Calculated properties

| Formula | Symmetry | Case | Functional | Remark | Result | experiment |
|---|---|---|---|---|---|---|
| ScAlGe | #189 | - | PET-OMat-S (machine-learned potential) | without LO-TO splitting | highest zone-center phonon frequency 288 cm-1 | - |
| orthorhombic perovskite CaTiO3 | - | - | DD-RSH-CAM | - | computed band gap 5.1 eV | band gap 3.49 eV (perovskite, commercial sample) |
| Hf4ON | #65 | - | LDA (VWN) | - | density of states within about 0.2 eV of the Fermi level 0.406 states/eV per atom | - |
| half-Heusler HfIrAs | #216 | - | r²SCAN | - | highest zone-centre vibration of the computed cell 215.1 cm⁻¹ | - |
| BaZn2SiSn | #107 | - | HSE | - | formation energy -0.4 eV/atom | - |
| HfFe4Pd | #216 | [110], [001] shear strain component = +2.25% | r²SCAN | - | lowest optical phonon at the zone centre (negative if imaginary) 116.4 cm⁻¹ | - |
| InGaSb2Se2 | #6 | - | HSE06+D3(BJ) | - | energy of mixing from InSbSe and GaSbSe in the Pm structure 8.612 meV/atom | - |
| Sr2Au | #58 | (010) in-plane biaxial strain of +1.2% | HSE | - | computed band gap 0.0 eV | - |